Within DFT-PBEsol, ZrFeOs2B2 in Cmmm is found to have a mean distance from Os to its 4 nearest neighbours of 2.173 Å.